{"formula": "HfLa2SrO6", "sg": "P21/c, #14", "xc": "MACE-MPA-0 (machine-learned potential)", "polycrystalline shear modulus in the Voigt-Reuss-Hill approximation [GPa]": 52.15, "isotropic Young's modulus in the Voigt–Reuss–Hill (VRH) scheme [GPa]": 134.3, "Hill-averaged Poisson ratio": 0.288, "longitudinal wave speed cL in a polycrystal [km/s]": 5.069, "speed of sound (shear waves, polycrystal) [km/s]": 2.766, "elastic-constant Debye temperature TD [K]": 367.7}